Calculated properties

dissociation of adsorbed Al(CH₃)₃ into adsorbed Al(CH₃)₂ and CH₃ on Al-terminated RuAl(100) with 14.9 preadsorbed F atoms per nm², supercell area of 1.07 nm²
functional: rev-vdW-DF2
remark: this method missed its lab check on clean surfaces' barriers; the surface itself rearranges
ETS − EIS, with the adsorbed reactant as initial state: 0.51 eV
reverse reaction barrier with respect to separately adsorbed products: 1.17 eV

hydroxylated monoclinic ZrO2(-111), with 4.5 bridging OH per nm², C atom (bonded to 3 H and Si; one of 3 alike) of intact adsorbed SiHMe3, coverage 0.75 per nm²
functional: HSE06 ΔSCF on r²SCAN+rVV10 geometries
remark: its lab check passed, but had no case like this
C 1s BE (vs. E_vac of the adsorbate-free surface, one-point calibration to experiment): 289.39 eV

hydroxylated hexagonal La2O3(0001), with 10.0 OH per nm², surface O atom (bonded to O and 3 La; 2.7 Å below the adsorbate-free surface's top heavy atom) beside reacted XeF2 (split into Xe (with no bond to the surface) and 2 × F (on La)), coverage 0.83 per nm²
functional: HSE06 ΔSCF on r²SCAN+rVV10 geometries
remark: its lab check passed, but had no case like this; one of several forms of this termination; the surface is metastable, as it has a lower form; other products may be lower; a little less sure, as it converged slowly
O 1s BE (vs. E_vac of the adsorbate-free surface, one-point calibration to experiment): 535.03 eV

gaseous SiEtF3, name: ethyltrifluorosilane
functional: binary-encounter-Bethe (BEB) theory on Hartree-Fock orbitals with an ωB97M-V threshold
remark: this method missed its lab check
maximum of the total ionization cross section σ_ion(E) for electron collisions: 9.79 Å²

a free-standing (101) film of 3 cation layers cut from rutile (P42/mnm) SnO2, bare
functional: r²SCAN on r²SCAN+rVV10 geometries
remark: not checked against measurements
surface energy per unit area (mean of both faces): 1.7 J/m2
energy above the bulk P42/mnm rutile phase: 981.4 meV per cation
absolute vacuum-level difference between the two surfaces: 0.00 eV

amorphous Al₂O₃/amorphous InGa₃Zn₂O₈ heterostructure, Al atom (bonded to 5 O at 1.78 to 2.02 Å; 4.0 Å from the defect's centre; 0.1 Å into the amorphous InGa3Zn2O8 from the interface) at an O vacancy with added S (charge +6; 0.3 Å into the amorphous InGa3Zn2O8 from the interface) in a stack
functional: hybrid DFT (HSE06)
remark: one small model of the interface; includes a wider rearrangement of the stack; an unsure alignment; atoms move off their sites; the passivant doesn't stay bonded at the defect
ground-state intrinsic atomic orbital (IAO) charge on the aluminum atom: 1.29 e

N3≡Ga• + SH near the polar-face SiO₂/GaN interface, Ga-face GaN(0001)/SiO₂, interface no. 1, 0.7 Å on the GaN side
functional: hybrid DFT (HSE06)
remark: one site in one model; the passivant also bonds to other atoms; its depth differs with its charge
net spin moment of the cell at charge +2: 0.00 μB

thermal atomic layer deposition of TiSi₂ on the Si-terminated (021) surface of C49-phase TiSi₂ (lattice parameters a < c < b) using Ti(C₆H₆)₂ followed by SiH₃N(CH₃)₂, doses: 10 Pa for 2 s then 100 Pa for 10 s, with 5 s purges
functional: a mean-field microkinetic model on r²SCAN+rVV10//rev-vdW-DF2 (worse than guessing on published processes)
remark: this model missed its lab check; growth from the precursor alone may be false; the model has no sink for the precursor's carbon, so any that stays limits growth; no growth of TiSi2, with solid C favoured; that may be false, as this functional puts deposition too far uphill; the lack of growth may be false, as a ligand can't leave in the model
net Si atom uptake per ALD cycle at 200 °C: 0.00 atoms/nm²
net Ti atom uptake per ALD cycle at 200 °C: 0.00 atoms/nm²

dimerized Si(100)-(2×1) with one terminal Si-F bond per dimer atom, etch step (*Si)2(*SiF)SiF + Cl2(g) → (*Si)2SiClF + *SiClF (Cl2 breaking the Si-Si dimer bond), cell area 1.18 nm²
functional: RPBE//r²SCAN+rVV10
remark: not checked against measurements; the molecule's second half may instead land elsewhere or escape
energy change on forming the product from the separated reactants: -2.51 eV

2H-MoSe2 (P63/mmc) with V on 4.17% of the Mo sites (6.7×10²⁰ cm⁻³), bulk layered crystal, periodic array of neutral dopants, at the undoped r2SCAN+rVV10 lattice, no spin-orbit coupling
functional: HSE06 on r²SCAN+rVV10 geometries
remark: not checked against measurements
relative band velocity at EF (doped/undoped, with the dopant-array band-folding correction): 0.95
unfolded-band spectral weight at kF: 78 %
V contribution to the band at the Fermi level: 11 %
fraction of the band on the replaced host atom prior to doping, at the Fermi surface: 3.2 %

bare W(110) surface, surface W atom (bonded to H and 10 W, and to C of the adsorbate; level with the adsorbate-free surface's top heavy atom; one of 3 alike) beside the adsorbed product of the step C5H5* → C5H4* + H* (earlier: Cp is adsorbed alone), θ = 0.88 nm⁻²
functional: r²SCAN ΔSCF on r²SCAN+rVV10 geometries
remark: its lab check passed, but had no case like this; the product may have lower forms
BE(W 4f7/2) relative to the Fermi edge with single-line experimental calibration: 31.16 eV
XPS chemical shift of W 4f7/2 from the substrate component: -0.23 eV
initial-state contribution to the W 4f7/2 core-level shift relative to the substrate peak: -0.03 eV
final-state term of ΔEB(W 4f7/2) relative to the substrate peak: -0.20 eV

Ga₂O₃ in non-crystalline form, reaction Ga-O + H2 → Ga-H + H-O of one molecule with one Ga-O bond, one scissile bond of 1.79 Å selected for a low-lying transition state, with 4 O around the target Ga and 2 Ga around the leaving O, whose other bond is at 103° to it
functional: PBE0-D3(BJ) on r²SCAN+rVV10 geometries
remark: the same calculation in r2SCAN+rVV10 missed its lab check on reaction energies; a learned potential made the glass; other bonds change too; the search is unsure in glasses with a metal; reducing the cations instead may be far more favourable; includes a lasting rearrangement of the glass
overall reaction energy from the free gas molecule and guest-free glass to the product (negative if downhill): -0.32 eV